First-principles data

Compound  Space group  Case  Theory  Remark  Result  lab value
C4PaTh3  Cmmm  -  DFT-r2SCAN  -  net spin moment 0.00 μ_B/atom  -
NNb2TiZr3  Fd-3m  -  DFT-r2SCAN  -  heat of formation -0.51 eV per atom  -
PbSe3  P21/m  -  DEVSIM on a coarser mesh, from AMSET on HSE06's bands  with a gap too narrow to bar tunnelling  on-state current of the ring oscillator's n-channel transistor 911 μA/μm; Ion,p (ring oscillator) 885 μA/μm  -
platinum disulfide  P63mc  -  r2SCAN+rVV10  -  heat of formation -0.44 eV per atom  PtS2 (P-3m1): formation enthalpy = -108.8 kJ/mol
Hf2NZr  Cmmm  -  DFT-r2SCAN  -  heat of formation -1.05 eV per atom  -
α-alumina  R-3c  temperature: 300  DFT-PBEsol  -  phonon contribution to the thermal conductivity along c at 300 K (Peierls–Boltzmann equation, GGA-PBEsol) 36.66 W m⁻¹ K⁻¹  thermal conductivity = 35 W/(m K) (sapphire, single crystal, along c, 311 K, high vacuum apparatus)
K2CdBr2Cl2  Ama2  -  HSE06 with spin-orbit coupling  -  overall weight of one spin axis in the CB-edge spin texture with the HSE06 hybrid functional 57 %; HSE06+SOC band gap indirectness (E_dir − Eg) 0.00 eV; ΔE_valley (VBM, HSE06) 0.000 meV  -
CdCs4Te3  P42/mnm  -  r2SCAN+rVV10  -  compression modulus 15 GPa  -